formula & symmetry & theory & result \\
\hline
NPtSiSr & #129 & r2SCAN & smallest principal value of the plasma frequency tensor 2.62 eV; free-carrier plasma frequency along the direction where it is highest 3.45 eV; RMS Fermi velocity vF,rms 5.88 10⁵ m/s; ρ × λ 28.8 10⁻¹⁶ Ω m²; product of bulk resistivity and mean free path along the most favourable axis 25.1 10⁻¹⁶ Ω m²; highest ρλ among the transport axes 40.8 10⁻¹⁶ Ω m² \\
Nb6SnTe & Pm-3 & r2SCAN & smallest principal value of the plasma frequency tensor 2.27 eV; free-carrier plasma frequency along the direction where it is highest 2.27 eV; RMS Fermi velocity vF,rms 3.37 10⁵ m/s; ρ × λ 33.7 10⁻¹⁶ Ω m²; product of bulk resistivity and mean free path along the most favourable axis 33.7 10⁻¹⁶ Ω m²; highest ρλ among the transport axes 33.7 10⁻¹⁶ Ω m² \\
KS2Zr & #194 & PBE & smallest principal value of the plasma frequency tensor 0.89 eV; free-carrier plasma frequency along the direction where it is highest 2.08 eV; RMS Fermi velocity vF,rms 2.24 10⁵ m/s; ρ × λ 38.9 10⁻¹⁶ Ω m²; product of bulk resistivity and mean free path along the most favourable axis 30.0 10⁻¹⁶ Ω m²; highest ρλ among the transport axes 95.9 10⁻¹⁶ Ω m² \\
GaO2Pd & #166 & PBE & smallest principal value of the plasma frequency tensor 1.09 eV; free-carrier plasma frequency along the direction where it is highest 4.41 eV; RMS Fermi velocity vF,rms 6.76 10⁵ m/s; ρ × λ 25.1 10⁻¹⁶ Ω m²; product of bulk resistivity and mean free path along the most favourable axis 17.2 10⁻¹⁶ Ω m²; highest ρλ among the transport axes 279.6 10⁻¹⁶ Ω m² \\
IrSb2Sc6 & #189 & PBE & smallest principal value of the plasma frequency tensor 1.91 eV; free-carrier plasma frequency along the direction where it is highest 2.34 eV; RMS Fermi velocity vF,rms 1.62 10⁵ m/s; ρ × λ 20.7 10⁻¹⁶ Ω m²; product of bulk resistivity and mean free path along the most favourable axis 15.7 10⁻¹⁶ Ω m²; highest ρλ among the transport axes 24.6 10⁻¹⁶ Ω m² \\
CuSi2Sr2Zn & #187 & PBEsol & smallest principal value of the plasma frequency tensor 0.26 eV; free-carrier plasma frequency along the direction where it is highest 4.42 eV; RMS Fermi velocity vF,rms 6.77 10⁵ m/s; ρ × λ 27.3 10⁻¹⁶ Ω m²; product of bulk resistivity and mean free path along the most favourable axis 18.3 10⁻¹⁶ Ω m²; net transport spin polarization along the majority-spin direction 0.0 % \\
CsP2Pt3Ru & #129 & PBEsol & smallest principal value of the plasma frequency tensor 0.40 eV; free-carrier plasma frequency along the direction where it is highest 3.81 eV; RMS Fermi velocity vF,rms 4.43 10⁵ m/s; ρ × λ 24.5 10⁻¹⁶ Ω m²; product of bulk resistivity and mean free path along the most favourable axis 16.4 10⁻¹⁶ Ω m²; net transport spin polarization along the majority-spin direction 0.0 % \\
YCCl & C2/m & PBE & smallest principal value of the plasma frequency tensor 0.23 eV; free-carrier plasma frequency along the direction where it is highest 5.03 eV; RMS Fermi velocity vF,rms 6.70 10⁵ m/s; ρ × λ 26.0 10⁻¹⁶ Ω m²; product of bulk resistivity and mean free path along the most favourable axis 14.2 10⁻¹⁶ Ω m²; net transport spin polarization along the majority-spin direction 0.0 % \\
Fe3Pd & #225 & PBE & smallest principal value of the plasma frequency tensor 5.31 eV; free-carrier plasma frequency along the direction where it is highest 5.31 eV; RMS Fermi velocity vF,rms 4.00 10⁵ m/s; ρ × λ 9.6 10⁻¹⁶ Ω m²; product of bulk resistivity and mean free path along the most favourable axis 9.6 10⁻¹⁶ Ω m²; highest ρλ among the transport axes 9.6 10⁻¹⁶ Ω m² \\
MgN6Ti5 & #12 & r2SCAN & smallest principal value of the plasma frequency tensor 4.03 eV; free-carrier plasma frequency along the direction where it is highest 5.94 eV; RMS Fermi velocity vF,rms 5.27 10⁵ m/s; ρ × λ 10.9 10⁻¹⁶ Ω m²; product of bulk resistivity and mean free path along the most favourable axis 8.0 10⁻¹⁶ Ω m²; highest ρλ among the transport axes 15.5 10⁻¹⁶ Ω m² \\
BeCeNi & #189 & PBE & smallest principal value of the plasma frequency tensor 2.53 eV; free-carrier plasma frequency along the direction where it is highest 3.24 eV; RMS Fermi velocity vF,rms 1.96 10⁵ m/s; ρ × λ 13.7 10⁻¹⁶ Ω m²; product of bulk resistivity and mean free path along the most favourable axis 10.3 10⁻¹⁶ Ω m²; highest ρλ among the transport axes 16.4 10⁻¹⁶ Ω m² \\
Ru3Rh3Ge8 & C2 & PBEsol & smallest principal value of the plasma frequency tensor 1.81 eV; free-carrier plasma frequency along the direction where it is highest 2.24 eV; RMS Fermi velocity vF,rms 2.33 10⁵ m/s; ρ × λ 31.4 10⁻¹⁶ Ω m²; product of bulk resistivity and mean free path along the most favourable axis 27.0 10⁻¹⁶ Ω m²; highest ρλ among the transport axes 37.3 10⁻¹⁶ Ω m² \\